Calculated properties

Q: What does PBEsol give for a neutral P vacancy defect in GaInPAs (space group R3m, No. 160) (28 atoms per supercell)?
A: The calculated width of the largest electronic gap close to E$_F$ is 0.729 eV and the calculated gap between the highest occupied and lowest unoccupied levels is 0.000 eV.

Task: estimate the PBE result for a neutral Sn vacancy (site 2 of 2) in MgCdSn2O6 (space group R3) (40-atom cell).
Answer: calculated width of the largest electronic gap close to E$_F$ 1.105 eV and calculated gap between the highest occupied and lowest unoccupied levels 0.000 eV